Computed values

## interstitial B at the Σ3 (112)[1-10] symmetric tilt grain boundary in CsCl-type NiAl, solute coverage 4.98 atoms/nm²
DFT-r2SCAN results
shortest B-Ni distance: 1.93 Å
shortest B-Al distance: 2.15 Å
Bader charge of the B solute: -1.39 e
expansion normal to the boundary, relative to the clean one: 0.26 Å